Calculated properties

Crystal & Symmetry & System & Theory & Result \\
\hline
CoVB3 & Cmcm, orthorhombic & neutral vacant cobalt site (Va_Co), Co-rich & r2SCAN & formation energy before geometry optimization 2.13 eV; change in total magnetization 0.0 Bohr magnetons \\
zinc blende gallium arsenide & F-43m, cubic & molybdenum in an interstitial position (Mo_i) & r²SCAN with HSE06 band edges & PL FWHM (300 K, hole capture, initial charge 0) 0.23 eV \\
La3Ni3Si7 & Amm2 & (001) surface, ending in half a plane of La over Ni & r2SCAN & work function φ 1.73 eV \\
CuYBaTe3 & Cmcm, orthorhombic & barium on the yttrium site (Ba_Y) & r²SCAN+rVV10 with HSE06 band edges & charge-state transition level (0/-1) referenced to the VBM 0.02 eV; charge-state transition level (0/-1) under the CBM 1.14 eV \\